| Formula | Symmetry | Functional | Result |
|---|---|---|---|
| Rh3B | Cmcm, orthorhombic | r²SCAN | site moments (B) -0.03 μB |
| Zr5Si2Te | I4/mcm | r²SCAN | reflectance (450 nm) 46 %; reflectance (550 nm) 47 %; reflectance (633 nm) 49 %; reflectance (650 nm) 50 % |
| BaSe2S | P-421m | r²SCAN+rVV10 | gap slope with pressure 15.5 meV/GPa; theoretical gap slope with log volume -0.57 eV; theoretical least direct gap slope with log volume -1.06 eV; hydrostatic bulk modulus 36.7 GPa |
| hexagonal Li3P | P63/mmc | GW (G₀W₀@r²SCAN) | theoretical band gap 1.79 eV |